CH3CH2I(ads) → CH3CHI(ads) + H(ads) on Ru(0001) with 0.6 nm⁻² of preadsorbed para-cymene, 1.59 nm² cell, cymene: p-cymene by harmonic transition-state theory on r2SCAN+rVV10//rev-vdW-DF2 (remark: the same calculation in rev-vdW-DF2 missed its lab check on clean surfaces' barriers; only an estimate, as no saddle converged; further bonds break past the saddle) => log10 of the forward rate constant in s⁻¹ (200 °C) -1.0, log10 of the forward rate constant in s⁻¹ (300 °C) 1.5, log10 of the forward rate constant in s⁻¹ (400 °C) 3.2
reaction Al(C2H5)3* → Al(C2H5)2* + C2H5* on Al-terminated γ-TiAl(110) precovered with 7.3 Br per nm², 1.37 nm² surface supercell by harmonic transition-state theory on RPBE//rev-vdW-DF2 (remark: the surface itself rearranges; the layer has a lower arrangement that the search missed; the saddle has no imaginary mode on a rigid slab; may include a further rebuilding of the surface; the saddle is mainly another motion than the bond's breaking; may be too fast, as any rise to the separated fragments isn't counted) => log10 of the forward rate constant in s⁻¹ (200 °C) 8.7, log10 of the forward rate constant in s⁻¹ (300 °C) 9.4, log10 of the forward rate constant in s⁻¹ (400 °C) 9.8
reaction RhO(EtCp)* → Rh(EtCp)* + O* on Rh(100) by harmonic transition-state theory on RPBE//rev-vdW-DF2 (remark: a bond is so stretched that an adsorbate may be little more than its pieces) => log10 of the forward rate constant in s⁻¹ (200 °C) 7.8, log10 of the forward rate constant in s⁻¹ (300 °C) 8.6, log10 of the forward rate constant in s⁻¹ (400 °C) 9.2
reaction Al(CH3CH(CH2)CH3)2(Cp)* → Al(CH3CH(CH2)CH3)2* + (Cp)* on Al-terminated Ni2Al3(10-11) by harmonic transition-state theory on rev-vdW-DF2 (remark: this method missed its lab check on barriers; an adsorbate's ring lies on the surface, and has nearly left its metal) => log10 of the forward rate constant in s⁻¹ (200 °C) 9.9, log10 of the forward rate constant in s⁻¹ (300 °C) 10.4, log10 of the forward rate constant in s⁻¹ (400 °C) 10.8
reaction Ir(CH2CH)(C2H4)(acac)* → Ir(C2H4)(acac)* + CH2CH* on Ir(100), acac: acetylacetonate by harmonic transition-state theory on r2SCAN+rVV10//rev-vdW-DF2 (remark: the same calculation in rev-vdW-DF2 missed its lab check on barriers) => log10 of the forward rate constant in s⁻¹ (200 °C) 4.8, log10 of the forward rate constant in s⁻¹ (300 °C) 6.3, log10 of the forward rate constant in s⁻¹ (400 °C) 7.4, log10 of the backward rate constant in s⁻¹ (300 °C, per site at unit coverages) 1.0
reaction Hf(CH3)(Cp)* → Hf(Cp)* + CH3* on Hf/N-terminated HfN(100) by harmonic transition-state theory on optB88-vdW//rev-vdW-DF2 (remark: the same calculation in rev-vdW-DF2 missed its lab check on barriers) => log10 of the forward rate constant in s⁻¹ (200 °C) -0.3, log10 of the forward rate constant in s⁻¹ (300 °C) 2.0, log10 of the forward rate constant in s⁻¹ (400 °C) 3.6, log10 of the backward rate constant in s⁻¹ (300 °C, per site at unit coverages) 7.5
the reaction CH2CCHC(CH2)O* → CH2CCHCCH2* + O* on Al/Cu-terminated η2-CuAl(001) (axes b < c < a) by harmonic transition-state theory on r2SCAN+rVV10//rev-vdW-DF2 (remark: the same calculation in rev-vdW-DF2 missed its lab check on barriers; a much lower path may exist) => log10 of the forward rate constant in s⁻¹ (200 °C) -3.4, log10 of the forward rate constant in s⁻¹ (300 °C) -0.5, log10 of the forward rate constant in s⁻¹ (400 °C) 1.5, log10 of the backward rate constant in s⁻¹ (300 °C, per site at unit coverages) -0.1
H loss from N(CH3)2* to give CH3NCH2* and H* on the Si-terminated (10-12) facet of NbSi2 already carrying 13.7 Si adatoms per nm², 1.53 nm² surface supercell by harmonic transition-state theory on RPBE//rev-vdW-DF2 (remark: the surface itself rearranges; the layer rearranges into a higher form than its reference, and a lower one may exist; the layer has a lower arrangement that the search missed) => log10 of the forward rate constant in s⁻¹ (200 °C) 0.0, log10 of the forward rate constant in s⁻¹ (300 °C) 2.2, log10 of the forward rate constant in s⁻¹ (400 °C) 3.8
reaction Cu(P(CH3)3)(Cp)* → Cu(P(CH3)3)* + (Cp)* on Al-terminated θ-CuAl2(001) precovered with 16.4 H per nm², 1.83 nm² surface supercell by harmonic transition-state theory on RPBE//rev-vdW-DF2 (remark: the surface itself rearranges; the layer rearranges into a higher form than its reference, and a lower one may exist; the saddle has no imaginary mode on a rigid slab; may include a further rebuilding of the surface; may be too fast, as any rise to the separated fragments isn't counted; the reactant is unbound in this method, so this means little) => log10 of the forward rate constant in s⁻¹ (200 °C) 13.0, log10 of the forward rate constant in s⁻¹ (300 °C) 13.1, log10 of the forward rate constant in s⁻¹ (400 °C) 13.1
reaction MoO2(acac)2* → MoO2(acac)* + acac* on Mo(321) precovered with 5.4 CO per nm², 1.67 nm² cell, acac: acetylacetonate by harmonic transition-state theory on r2SCAN+rVV10//rev-vdW-DF2 (remark: the same calculation in rev-vdW-DF2 missed its lab check on clean surfaces' barriers; the surface itself rearranges; the layer rearranges into a higher form than its reference, and a lower one may exist; DFT didn't follow the whole path; may be too fast, as any rise to the separated fragments isn't counted) => log10 of the forward rate constant in s⁻¹ (200 °C) 5.3, log10 of the forward rate constant in s⁻¹ (300 °C) 6.7, log10 of the forward rate constant in s⁻¹ (400 °C) 7.6, log10 of the reaction probability per collision from the gas (300 °C, if the layer doesn't block it) 0.0
Si2Cl6* → 2 SiCl3* over Si-terminated CoSi2(111) bearing 3.6 CO per nm², 1.12 nm² surface supercell by harmonic transition-state theory on RPBE//rev-vdW-DF2 (remark: only an estimate, as no saddle converged; may be too fast, as any rise to the separated fragments isn't counted; the reactant is unbound in this method, so this means little) => log10 of the forward rate constant in s⁻¹ (200 °C) -10.8, log10 of the forward rate constant in s⁻¹ (300 °C) -6.8, log10 of the forward rate constant in s⁻¹ (400 °C) -3.9
reaction Pt(CH3)3(Cp)* → Pt(cyclo[CCHCHCHCH])(CH3)3* + H* on Si-terminated PtSi(011) (axes b < a < c) precovered with 5.7 I per nm², 1.58 nm² surface supercell by harmonic transition-state theory on RPBE//rev-vdW-DF2 (remark: the surface itself rearranges; the layer rearranges into a higher form than its reference, and a lower one may exist; may be too fast, as any rise to the separated fragments isn't counted; the reactant is unbound in this method, so this means little) => log10 of the forward rate constant in s⁻¹ (200 °C) -23.4, log10 of the forward rate constant in s⁻¹ (300 °C) -17.3, log10 of the forward rate constant in s⁻¹ (400 °C) -13.0
elementary step *SiBr3 → *SiBr2 + *Br on tetragonal-phase MoSi2(110) with mixed Mo/Si termination by harmonic transition-state theory on r2SCAN+rVV10//rev-vdW-DF2 (remark: the same calculation in rev-vdW-DF2 missed its lab check on barriers) => log10 of the forward rate constant in s⁻¹ (200 °C) 10.9, log10 of the forward rate constant in s⁻¹ (300 °C) 11.1, log10 of the forward rate constant in s⁻¹ (400 °C) 11.3, log10 of the backward rate constant in s⁻¹ (300 °C, per site at unit coverages) 7.6
reaction Al(CH3CH(CH2)CH3)F2* → Al(CH3CH(CH2)CH3)F* + F* on Al-terminated D023-ZrAl3(110) by harmonic transition-state theory on RPBE//rev-vdW-DF2 => log10 of the forward rate constant in s⁻¹ (200 °C) 8.5, log10 of the forward rate constant in s⁻¹ (300 °C) 9.4, log10 of the forward rate constant in s⁻¹ (400 °C) 9.9, log10 of the backward rate constant in s⁻¹ (300 °C, per site at unit coverages) 11.2, log10 of the reaction probability per collision from the gas (300 °C) 0.0
reaction Ru(dmbd)(CO)* → Ru(dmbd)* + CO* on Al/Ru-terminated RuAl(110), dmbd: 2,3-dimethylbutadiene by harmonic transition-state theory on optB88-vdW//rev-vdW-DF2 (remark: the same calculation in rev-vdW-DF2 missed its lab check on barriers) => log10 of the forward rate constant in s⁻¹ (200 °C) 10.9, log10 of the forward rate constant in s⁻¹ (300 °C) 11.4, log10 of the forward rate constant in s⁻¹ (400 °C) 11.8, log10 of the backward rate constant in s⁻¹ (300 °C, per site at unit coverages) 8.0